Calculated properties

formula & symmetry & case & functional & remark & result \\
\hline
elementary step Ti(CH$_{3}$)Cl$_{2}$* → TiCl$_{2}$* + CH$_{3}$* over the Si termination of C49-TiSi$_{2}$(021) indexed with a < c < b & - & - & harmonic transition-state theory on r2SCAN+rVV10//rev-vdW-DF2 & the same calculation in rev-vdW-DF2 missed its lab check on barriers; the surface itself rearranges & lg(k$_{fwd}$/s⁻¹) at 200 °C 10.4; lg(k$_{fwd}$/s⁻¹) at 300 °C 10.9; lg(k$_{fwd}$/s⁻¹) at 400 °C 11.2 \\
monocation [Al(H$_{3}$SiO$_{4}$)$_{2}$(H$_{2}$O)$_{4}$]⁺ in water solution & - & octahedral, singlet, ligand bound by 2 O, protonated at O ×6; ligand, in any protonation state: silicate & ωB97M-V/SMD//B3LYP-D4 with no outer waters & - & Wiberg bond order between aluminum and the coordinating oxygen of the ligand 0.51; Al–O$_{w}$ Wiberg bond index (min) 0.33; largest Al–water Wiberg bond order 0.34 \\
amorphous In-Ga-Zn oxide (In:Ga:Zn = 1:4:1) & - & O atom (bonded to 1 In and 2 Ga at 1.83 to 2.14 Å) (the 3rd highest in coupling of 3 such), defect-free, quenched sample 2 & LAK on r2SCAN geometries & such values missed their lab check; a learned potential made the glass & ¹⁷O quadrupole coupling C_Q (eQV_zz/h) 4.75 MHz \\
scission of surface-bound Ni(CO)$_{2}$ into surface-bound Ni(CO) and CO on the Ni/Si termination of NiSi(111) & - & - & harmonic transition-state theory on r2SCAN+rVV10//rev-vdW-DF2 & the same calculation in rev-vdW-DF2 missed its lab check on barriers; no saddle was found on the path & lg(k$_{fwd}$/s⁻¹) at 200 °C 11.8; lg(k$_{fwd}$/s⁻¹) at 300 °C 12.0; lg(k$_{fwd}$/s⁻¹) at 400 °C 12.1; log10 of the reverse rate constant in s⁻¹ at 300 °C, per site at unit coverages 9.0 \\
gaseous SeO & - & name: selenium monoxide & ωB97M-V//ωB97X-D3(BJ) & - & spin degeneracy of the electronic ground state 3 \\
bare NiAl(110) & - & surface Ni atom (bonded to 6 Al and 4 Ni, and to Cl and Ga of the adsorbate; 0.1 Å below the adsorbate-free surface's top heavy atom) beside reacted GaCl3 (split into Cl2Ga (on Al and Ni) and Cl (on Al and Ni)), coverage 1.08 per nm² & r2SCAN+rVV10 & other products may be lower & distance from Ni to its nearest bonded Al neighbour 2.38 Å; longest Ni-Al bond distance 2.63 Å; shortest Ni–Ni bond length 2.76 Å; length of the longest nickel–nickel bond 3.00 Å; surface–adsorbate Ni–Cl bond length 2.47 Å; surface–adsorbate Ni–Ga bond length 2.78 Å \\
polar orthorhombic (Pca21) Hf0.5Zr0.5O2 with Gd on 3.12% of the cation sites and Ta on 3.12% of the cation sites & - & stress-free, one quasi-random Hf15Zr15GdTaO64 cell, uniform polarization reversal through the tetragonal structure & HSE06 on r2SCAN+rVV10 geometries & 4f levels left out & calculated band gap (at the transition state) 5.51 eV \\
GaCl$_{3}$ on the bare (10-10) surface of wurtzite ZnO & - & molecular adsorbate, areal density 0.75 nm⁻² & r2SCAN+rVV10 & - & shortest Cl_ads–Zn_surf bond distance 2.37 Å; shortest Ga_ads–O_surf bond distance 1.96 Å; maximum adsorption-induced Ga–Cl bond length change 0.250 Å \\
gaseous SnCl3(NHtBu) & - & name: (tert-butylamido)trichlorotin & ωB97M-V//ωB97X-D3(BJ) & the ion is at best metastable & positive-ion energy change on relaxing from the neutral's geometry -0.70 eV \\
amorphous In-Ga-Zn-O (In:Ga:Zn = 2:1:1) & - & O atom (bonded to 1 In and 2 Ga at 1.85 to 2.24 Å), defect-free, melt-quenched sample 2 & HSE06 on r2SCAN geometries & such values missed their lab check; a learned potential made the glass & ¹⁷O quadrupole coupling C_Q (eQV_zz/h) 4.82 MHz \\
gaseous BBr3(thf) & - & name: tribromo(tetrahydrofuran)boron & r2SCAN-D4//ωB97X-D3(BJ) & not checked against measurements & vertical ionisation energy (VIE) 8.78 eV; adiabatic IP 8.65 eV; adiabatic EA (anion relaxes to weakly associated fragments) 0.61 eV; negative-ion vertical detachment energy (ion made up of loosely held fragments) 2.18 eV \\
a free-standing (11-20) film of 4 cation layers cut from α (corundum, R-3c) Al2O3 & - & indexed on a 4.8 × 4.8 × 13.0 Å cell, bare & r2SCAN+rVV10 & not checked against measurements & average cation Bader charge in cation layer 1 from the surface (averaged over both surfaces) 2.50 e; average cation Bader charge in cation layer 2 from the surface (averaged over both surfaces) 2.52 e \\
reaction Mo((CH3)3CN)(N(CH3)2)2* → Mo(N(CH3)2)2* + (CH3)3CN* on Mo(111) & - & - & RPBE//rev-vdW-DF2 & this method puts whole depositions too far uphill & ΔE$_{rxn}$ (species adsorbed separately) -0.05 eV \\
threefold-coordinated Si atom (Si_3≡Si•) near the interface of Al-doped HfO$_{2}$/SiO$_{2}$ on Si(001) & - & 0.7 Å above the lower Si(001)/SiO$_{2}$ interface, in the Si, interface 4 & HSE06 & one site in one model; this method missed its lab check & isotropic 29Si hyperfine splitting constant of the atom bearing the most spin density, in the 0 charge state -286.7 MHz \\
the aqueous cleavage of the Si-N bond of Si(NH2)2F-NHSiH3 (a cluster model of silicon nitride) by H3PO4 & - & 2 further explicit waters, etchant at 1 mol/L, associative path & ωB97M-V/SMD//B3LYP-D4 & this method missed its lab check; probably overstates the barrier, as another protonated group would leave first; ωB97M-V's Si-N barriers are far below those from measured etch rates & gas-phase ΔE$_{el}$ part of the activation Gibbs energy at 25 °C -58.5 kJ/mol; continuum solvation term of the activation Gibbs energy ΔG‡ at 25 °C 95.8 kJ/mol; vibrational zero-point term in the activation Gibbs energy at T = 25 °C -12.1 kJ/mol; thermal correction to ΔH‡ at 25 °C (ZPE not included) 3.7 kJ/mol; entropic component of the activation free energy (−TΔS, 25 °C) -10.0 kJ/mol \\
gaseous Mo(PhEt) & - & name: (ethylbenzene)molybdenum & B2GP-PLYP-D3(BJ)//ωB97X-D3(BJ) & not checked against measurements & vertical ionisation energy (VIE) 5.81 eV; adiabatic IP 5.79 eV; E(neutral) − E(anion) with both at the neutral equilibrium geometry 0.52 eV; adiabatic electron affinity (EA_a) 0.60 eV; VDE (anion) 0.55 eV \\
amorphous In-Ga-Zn oxide (In:Ga:Zn = 1:3:2) & - & In atom (bonded to 5 O; 2.97 Å from the defect) at interstitial H (charge -1; as a hydroxyl; nearest metals Zn at 2.5 Å, In at 2.7 Å, Ga at 2.8 Å, In at 2.8 Å and In at 3.0 Å) & LAK on r2SCAN geometries & such values missed their lab check, which had only other elements; a learned potential made the glass; metals trap two of the electrons, and in HSE06 such forms are almost never as stable as charge +1; includes a lasting rearrangement of the glass & indium-115 quadrupolar coupling C_Q 254 MHz \\
elementary step Cu(CH$_{3}$N(CH$_{3}$)CH$_{2}$C(CH$_{3}$)O)(ads) → Cu(ads) + CH$_{3}$N(CH$_{3}$)CH$_{2}$C(CH$_{3}$)O(ads) on the Cu(111) surface & - & - & harmonic transition-state theory on rev-vdW-DF2 & this method missed its lab check on barriers; DFT didn't follow the whole path & lg(k$_{fwd}$/s⁻¹) at 200 °C 5.4; lg(k$_{fwd}$/s⁻¹) at 300 °C 6.7; lg(k$_{fwd}$/s⁻¹) at 400 °C 7.7; log10 of the reverse rate constant in s⁻¹ at 300 °C, per site at unit coverages 12.2 \\
bare Ru(0001) & - & tetrakis(dimethylamido)hafnium adsorbed on a full inhibitor layer of butylphosphonic acid (bound by BuPO3H2 → PC4H10O3* + ½ H2; 5.7 per nm²), 1.57 nm² cell & rev-vdW-DF2//r2SCAN+rVV10 & not checked against measurements; the reference layer relaxed to a lower form & molecular E$_{ads}$, negative for exothermic adsorption -0.56 eV \\
gaseous Ru(EtCp)Me(CO)2⁻ & - & doublet, anion of: dicarbonyl(ethylcyclopentadienyl)(methyl)ruthenium & ωB97X-D3(BJ) & - & Hirshfeld charge on Ru 0.30 e; Hirshfeld fragment charge q(EtCp) -0.42 e; Hirshfeld charge of the methyl ligand -0.26 e; least positive net Hirshfeld charge on one coordinated CO -0.37 e; most positive stockholder (Hirshfeld) charge on a single carbon monoxide ligand -0.25 e; Hirshfeld spin on Ru 0.33 \\
polar Pca2₁ phase of HfO$_{2}$ with 6.25 cat.% Ti & - & (111) film, +2% biaxial strain, one Hf$_{30}$Ti$_{2}$O$_{64}$ SQS & r2SCAN+rVV10 & - & mean q$_{B}$(Ti) 2.36 e; mean q$_{B}$(Hf) 2.73 e; mean q$_{B}$(O) -1.36 e \\
MgO (magnesium oxide) & Fm-3m, No. 225 & primary knock-on oxygen atom, E$_{PKA}$ = 74 eV, single run, coordination 6 Mg, 184-atom box, 0 K, recoil angle ≈3° to [211] and 33° to a PKA-to-neighbor bond vector, impact parameter b = 1.1 Å for Mg 1.8 Å ahead & RPBE on r2SCAN geometries & not checked against measurements & excess energy of the relaxed damaged cell over the undamaged cell 9.81 eV \\
Ta (tantalum) & Im-3m, No. 229 & at the r2SCAN equilibrium geometry & HSE06 + Boltzmann transport with a constant mean free path & the same calculation in r2SCAN missed its lab check & normal Hall coefficient at 295 K (low field, negative for n-type conduction) 0.949 ×10⁻¹⁰ m³/C \\
the aqueous cleavage of the Si-N bond of Si(OH)3-N(SiH3)2 (a cluster model of silicon nitride) by water (helped by H2SO4) & - & 3 further explicit waters, etchant at 1 mol/L, its parts already together, associative path & LC-ωPBE-D3(BJ)/SMD//B3LYP-D4 & this method missed its lab check; ωB97M-V's Si-N barriers are far below those from measured etch rates & largest free energy barrier at 25 °C measured from the reactants or any preceding minimum 51.7 kJ/mol; lg(k/s⁻¹) per bond from Eyring theory at 25 °C and c(preassociated etchant) = 1 mol/L 3.7 \\
gas-phase reaction CF2CCHC(CF2)OH → CF2CCCCF2 + H2O & - & - & ωB97M(2)//PBE0-D3(BJ) & the same calculation in ωB97M-V missed its lab check on main-group barriers & enthalpy barrier at 298 K for one step 340.7 kJ/mol \\
amorphous HfO$_{2}$ surface bearing 6.7 OH groups per nm² & - & reaction [C6H13S]* + Hf(NMe2)4 → NMe2* + [C6H13S]Hf(NMe2)3 (Hf(NMe2)4 = tetrakis(dimethylamido)hafnium) at a full inhibitor layer of hexanethiol (bound by HexSH + OH* → C6H13S* + H2O; 4.2 per nm²), less one molecule per cell,, 1.19 nm² periodic slab, gas held at 10 Pa & transition-state theory on rev-vdW-DF2//r2SCAN+rVV10 & not checked against measurements; from a constrained structure, not a true saddle; in the adsorbed product the ligand only bridges to the surface; one patch of a glass that a learned potential made; the constraint may raise the top; with estimated vibrations & log10(k_−1/s⁻¹) for the reverse step at 250 °C 10.0 \\
[SbCl$_{5}$]2- in aqueous media & - & square pyramidal, singlet & B3LYP-D4/C-PCM with no outer waters & - & length of the shortest Sb–Cl bond 2.462 Å; longest Sb–Cl bond length 2.688 Å \\
a-Si$_{3}$N$_{4}$ with 4.3 NH$_{2}$/nm² and 4.3 NH/nm² & - & tetrakis(dimethylamido)hafnium adsorbed on a full inhibitor layer of trichloro(propyl)silane (bound by Si(nPr)Cl3 + H* → SiC3H7Cl2* + HCl; 2.6 per nm²), surface cell area 1.16 nm² & optB88-vdW//r2SCAN+rVV10 & not checked against measurements; one patch of a glass that a learned potential made; the slab has a lower form & molecular E$_{ads}$, negative for exothermic adsorption -1.09 eV \\
gaseous SnF(OH)3 & - & name: fluorotrihydroxotin & B2GP-PLYP-D3(BJ)//ωB97X-D3(BJ) & not checked against measurements & vertical ionisation energy (VIE) 12.25 eV; adiabatic IP 11.15 eV; E(neutral) − E(anion) with both at the neutral equilibrium geometry 0.52 eV; adiabatic electron affinity (EA_a) 1.36 eV; VDE (anion) 3.07 eV \\
unsupported (110) slab of rutile GeO$_{2}$ (space group P42/mnm) containing 6 cation layers & - & zero adsorbate coverage & one-shot HSE06 on r2SCAN+rVV10 orbitals and geometries & this method missed its lab check; the k-mesh can miss a band edge & bulk-referenced ionization potential (average of the two surfaces) 9.38 eV \\
TiN(111), with a full layer of O in the places of the next N, after adsorbing 3.2 Cl per nm² & - & reaction 1/2 Cl2(g) → Cl(surface), 0.93 nm² supercell & r2SCAN+rVV10 & not checked against measurements; a rebuilt layer, which a real surface needn't reach & ΔE$_{r}$ averaged over coverage from 0 to this value -2.17 eV \\
the gas-phase dissociative electron attachment e⁻ + PtCl3 → PtCl2⁻ + Cl & - & - & CCSD(T)//ωB97X-D3(BJ) & not checked against measurements & thermodynamic threshold (T = 0 K) -1.79 eV \\